Crystal  System  Theory  Remark  Result
free-standing (100) slab of antipolar orthorhombic (Pbca) ZrO₂ with 6 cation layers  Miller indices based on a 10.1 × 5.3 × 5.1 Å unit cell, each surface carrying 1 extra O in peroxide form per 27 Å² cell  r²SCAN+rVV10  not checked against measurements  mean cation Bader charge Q_B in cation layer 1 from the surface, averaged over the upper and lower faces 2.62 e; mean cation Bader charge Q_B in cation layer 2 from the surface, averaged over the upper and lower faces 2.67 e; mean cation Bader charge Q_B in cation layer 3 from the surface, averaged over the upper and lower faces 2.68 e
free-standing HfO₂(111) (rhombohedral R3 parent phase, thickness of 5 cation layers)  indexed on a 5.1 × 5.1 × 5.1 Å cell, 1×2 cell, with 1 × (O²⁻ added on the positive face and O²⁻ taken off on the negative face) per 88 Å² cell, faces named by its polarization as cut  r²SCAN+rVV10  not checked against measurements; the film left that phase as it relaxed, and what it became depends on the search  cation Bader charge averaged over cation layer 1 (layer 1 at the positive polar face) 2.63 e; cation Bader charge averaged over cation layer 2 (layer 1 at the positive polar face) 2.66 e; cation Bader charge averaged over cation layer 3 (layer 1 at the positive polar face) 2.66 e; cation Bader charge averaged over cation layer 4 (layer 1 at the positive polar face) 2.66 e; cation Bader charge averaged over cation layer 5 (layer 1 at the positive polar face) 2.63 e
isolated slab with 8 metal-atom layers built from bulk P42/nmc Hf₀.₅Zr₀.₅O₂ in the (101) orientation  indexed on a 3.6 × 3.6 × 5.2 Å cell, Hf and Zr in alternate planes, in-plane lattice relaxed, with areas as cut, bare  r²SCAN+rVV10  not checked against measurements  average cation Bader charge in cation layer 1 (counted from the surface with the higher vacuum level) 2.68 e; average cation Bader charge in cation layer 2 (counted from the surface with the higher vacuum level) 2.69 e; average cation Bader charge in cation layer 3 (counted from the surface with the higher vacuum level) 2.68 e; average cation Bader charge in cation layer 4 (counted from the surface with the higher vacuum level) 2.68 e; average cation Bader charge in cation layer 5 (counted from the surface with the higher vacuum level) 2.68 e; average cation Bader charge in cation layer 6 (counted from the surface with the higher vacuum level) 2.68 e